Crystal; Case; Method; Remark; log10(k/s⁻¹) from the adsorbed state at 100 °C; log10(k/s⁻¹) from the adsorbed state at 200 °C; log10(k/s⁻¹) from the adsorbed state at 300 °C; log10(k/s⁻¹) from the adsorbed state at 400 °C
OH-terminated α-cristobalite SiO2(101), 4.9 single SiOH/nm²; "reaction O-Co(iPr-amd)* + H2O → O-Co(OH)* + HiPr-amd (co-reactant's ligand exchange; following O-H* + Co(iPr-amd)2 → O-Co(iPr-amd)* + HiPr-amd; the grafted Co is bonded to one O and one OH of the surface; iPr-amd = N,N'-diisopropylacetamidinato), 1.63 nm² cell"; transition-state theory on HSE06-D3(BJ)//r²SCAN+rVV10; "r2SCAN+rVV10 missed its lab check on barriers; a lower path may exist; the products lie above the transition state; the reference surface isn't in its lowest form; the reference surface relaxed to a lower form"; 9.9; 10.5; 10.9; 11.2